PBEsol run on Mo2 N1 (I4_1/amd, #141), randomly distributed substitutional Cl on N sites, 6.2 defects per 100 lattice sites, i.e. 19% of the N sublattice (remark: the perfect host distorts too; even the perfect host changes shape in PBEsol, so it may not keep this structure; a cell changed shape, which a film might not allow; not fully relaxed) finished: crystal density = 9.28 g/cm³, volumetric strain with respect to the ideal crystal with an equal number of sites (error bar of at least 0.5 percentage points) = 5.3 %
r2SCAN run on amorphous 5:1:3 indium-gallium-zinc oxide, Zn atom (bonded to 4 O; 3.45 Å from the defect) at interstitial H (charge -1; as H on metal; nearest metals Zn at 1.7 Å, In at 1.7 Å, Zn at 2.5 Å, In at 3.1 Å and In at 3.3 Å) (remark: not checked against measurements; a learned potential made the glass; usually not the lowest form at this charge; without the cell's charged background, about 0.2 eV higher per unit of positive charge; with the core hole its sign may differ) finished: Zn 1s XPS binding energy shift (initial-state approximation) referenced to the mean of all Zn sites in the defect-free film = -0.06 eV, Zn 1s binding energy shift in the initial-state approximation, relative to the same atom without the defect = -0.04 eV
PBEsol ΔSCF on r2SCAN+rVV10 geometries run on hydroxylated m-HfO2(-111) slab with 2.3 singly coordinated and 2.3 bridge-bonded OH groups per nm² of surface, Hf atom (in C5H5Hf; bonded to 5 C, and to 3 O of the surface) of the adsorbed product of the step O-H* + (O)2Hf(C5H5)(NMe2)* → (O)3Hf(C5H5)* + HNMe2 (earlier: HfCp(NMe2)3 binds at O-H and loses NMe2 as HNMe2, then the grafted group loses NMe2 as HNMe2 to another O-H), θ = 0.76 nm⁻² (remark: not checked against measurements; the product may have lower forms; less sure for a transition metal in a compound) finished: binding-energy shift of the Hf 4f7/2 photoemission line relative to the Hf site bonded to 3 N and 5 C in the gas-phase HfCp(NMe2)3 precursor = 0.77 eV
HSE06-D3//r2SCAN+rVV10 run on N2O adsorbed on a bare Si0.5Ge0.5(100) slab, p(2×2), dimers buckled, 0.82 intact molecules per nm² (remark: the same calculation in r2SCAN+rVV10 missed its lab check; one random arrangement of the alloy; at best metastable, as a reacted form is lower in r2SCAN+rVV10) finished: energy of adsorption, negative when adsorption is favorable = -0.24 eV
CCSD(T)//ωB97X-D3(BJ) run on gas-phase negative ion formation via e⁻ + AsO(OH)2 → As(OH)2⁻ + O (remark: not checked against measurements) finished: thermodynamic threshold (T = 0 K) = 2.82 eV
HSE06 on r2SCAN+rVV10 geometries run on calcium- and zirconium-codoped wurtzite AlN, with 4.17% and 4.17% of cation sites occupied, respectively, fully relaxed, one Al44Ca2Zr2N48 SQS, uniform switching through the layered hexagonal (P6_3/mmc) structure finished: calculated VBM–CBM gap (at the transition state) = 3.68 eV
ωB97M-V//ωB97X-D3(BJ) run on the gas-phase dissociation SnFCl⁺ → SnCl + F⁺ (remark: not checked against measurements) finished: reaction energy for dissociation at 0 K = 12.08 eV
PBE0-D3(BJ)//ωB97X-D3(BJ) run on the gas-phase reaction Si(OCH3)3(CH2CH2CH3) + Si(CH3)(OSiH3)3 → Si(CH3)(OCH3)2(CH2CH2CH3) + Si(OCH3)(OSiH3)3, second reactant: a molecular model of a methyl; surface modeled: a low-k organosilicate (remark: not checked against measurements) finished: enthalpy of activation at 298 K (singlet pathway, from separated reactants) = 198.3 kJ mol⁻¹
rev-vdW-DF2//r2SCAN+rVV10 run on amorphous InGaZnO4 surface with an OH density of 6.9 nm⁻², reaction O-In(NMe2)2* + H2O → O-In(NMe2)(OH)* + HNMe2 (co-reactant's ligand exchange; following O-H* + In(NMe2)3 → O-In(NMe2)2* + HNMe2; the grafted In is bonded to one O and one OH of the surface), A = 1.16 nm² per surface cell (remark: r2SCAN+rVV10 missed its lab check on barriers; a barrierless path may exist; one patch of a glass that a learned potential made) finished: transition-state energy relative to the adsorbed state = 0.35 eV, apparent barrier referenced to separated reactants = -0.29 eV, ΔE‡_rev (adsorbed products) = 0.99 eV, max(Ej − Ei) over all states i and later states j of the reaction path, including the desorbed state = 1.31 eV
HSE06 ΔSCF on r2SCAN+rVV10 geometries run on amorphous Al2O3 with 7.2 OH per nm², O atom (in CH2O; bonded to C, and to Al of the surface) of reacted HCHO (turned into CH3O2 (with OH from the slab, on Al)), coverage 0.90 per nm² (remark: one small patch, and a learned potential made the glass; the surface is metastable, as it has a lower form; other products may be lower) finished: O 1s core-electron binding energy (CEBE) from the adsorbate-free substrate's vacuum level on a scale anchored to one measured line = 536.32 eV, O 1s BE shift from the substrate signal = 0.33 eV
transition-state theory on rev-vdW-DF2//r2SCAN+rVV10 run on amorphous SiO2 surface with an OH density of 4.1 nm⁻², reaction O-H* + Mo(NtBu)2(NMe2)2 → O-Mo(NtBu)2(NMe2)* + HNMe2 (Mo(NtBu)2(NMe2)2 = bis(tert-butylimido)bis(dimethylamido)molybdenum) at a full inhibitor layer of bis(dimethylamino)dimethylsilane (bound by SiMe2(NMe2)2 + H* → SiC4H12N* + C2H7N; 2.1 per nm²), 1.45 nm² supercell, gas pressure 10 Pa (remark: not checked against measurements; from a constrained structure, not a true saddle; one patch of a glass that a learned potential made; the slab has a lower form; with estimated vibrations) finished: log10(r_net / s⁻¹) per site at 150 °C, competing reactions neglected = -12.6, log10(r_net / s⁻¹) per site at 250 °C, competing reactions neglected = -11.8, log10(r_net / s⁻¹) per site at 350 °C, competing reactions neglected = -11.2
scalar-relativistic r2SCAN run on isolated neutral Be–P atom pair, state: lowest found, ratio: interaction energy / unscreened nuclear repulsion energy (remark: not checked against measurements) finished: ratio of the interatomic potential to the unscreened nuclear Coulomb repulsion at 0.07 Å = 0.637, ratio of the interatomic potential to the unscreened nuclear Coulomb repulsion at 0.1 Å = 0.542, ratio of the interatomic potential to the unscreened nuclear Coulomb repulsion at 0.125 Å = 0.477, ratio of the interatomic potential to the unscreened nuclear Coulomb repulsion at 0.15 Å = 0.423, ratio of the interatomic potential to the unscreened nuclear Coulomb repulsion at 0.2 Å = 0.344, ratio of the interatomic potential to the unscreened nuclear Coulomb repulsion at 0.25 Å = 0.288